DFT results

We ran PET-OMat-S (machine-learned potential) on Se incorporated on the Sb sublattice (SeSb) in ordered AlAs0.75Sb0.25 (I-42m, #121) (1 of 4 replaced) and found that its substitution energy is -0.86 eV.
We ran hybrid DFT (HSE06) on Cd substituting for Zn in K2NaZnF6 (I4/m) (1 in 4) (remark: doubtful: the cell isn't fully relaxed) and found that its substitution energy is 0.89 eV.